## TiCl₄ adsorption on fluorinated bixbyite Y₂O₃(111), bridging F coverage 3.1 nm⁻², coverage 0.52 per nm², intact
r2SCAN+rVV10 results
remark: partly dissociated, with a bond stretched by over 18%; a bond of the surface opens
shortest Cl(adsorbate)-Y(surface) bond length: 2.73 angstrom
shortest Ti(adsorbate)-O(surface) bond length: 1.78 angstrom
largest Ti-Cl bond length change upon adsorption: 0.448 angstrom